DFT results

Calculations on Zn5CdS2SeTe3 (space group Cm) with r2SCAN meta-GGA yield a formation energy of -0.70 eV/atom.
With r2SCAN+SOC, we obtain for MoZr₅ (space group P4/mmm) (remark: doubtful: it includes the strain energy of another functional's geometry) a formation energy of 0.05 eV/atom.
Calculations on InSnBr3 (space group R-3) with DFT (PBEsol) yield a formation energy of -0.81 eV/atom.
With r2SCAN meta-GGA, we obtain for YPd4Sb2 (space group P42/mnm) a formation energy of -0.74 eV/atom.
With HSE06+D3(BJ), we obtain for Zr2Pt2S6TeSe (space group Cm) (remark: doubtful: it includes the strain energy of another functional's geometry) a formation energy of -1.12 eV/atom.
With r2SCAN+D4, we obtain for GaInZn₂MgO₆ (space group Pm) a formation energy of -2.03 eV/atom.
With HSE06 hybrid DFT, we obtain for a sheet of GeO (space group Imm2) (1 layer) (remark: doubtful: it includes the strain energy of another functional's geometry) a formation energy of -1.08 eV/atom.
With rMS-RPBEl, we obtain for GaAuCa (space group Imm2) (remark: doubtful: it includes the strain energy of another functional's geometry) a formation energy of -0.73 eV/atom.
With PET-MAD-S 1.6 (machine-learned potential), we obtain for SnCsF₃ (space group Pnma) a formation energy of -2.72 eV/atom.
With r2SCAN meta-GGA, we obtain for Ni₈ScP₂ (space group C2/m) a formation energy of -0.51 eV/atom.
Calculations on Pt₂RuSc₃ (space group P4/mmm) with DFT (PBEsol) yield a formation energy of -1.04 eV/atom.
With r2SCAN meta-GGA, we obtain for ordered Ba₀.₂₅Ca₀.₇₅Se (space group Imma) a formation energy of -2.27 eV/atom.
With HSE06 hybrid DFT, we obtain for HfCoFeSi₂ (space group I4̄m2) (remark: doubtful: it includes the strain energy of another functional's geometry) a formation energy of -0.42 eV/atom.
Calculations on AlZn₂BaGe (space group I4mm) with HSE06 hybrid DFT (remark: doubtful: it includes the strain energy of another functional's geometry) yield a formation energy of -0.35 eV/atom.
Calculations on ordered Hf₀.₇₅Zr₀.₂₅O₂ (space group P4̄2m) with DFT (PBEsol) yield a formation energy of -3.51 eV/atom.
Calculations on Cu₄NaK₃S₄ (space group C2/m) with r2SCAN meta-GGA yield a formation energy of -0.83 eV/atom.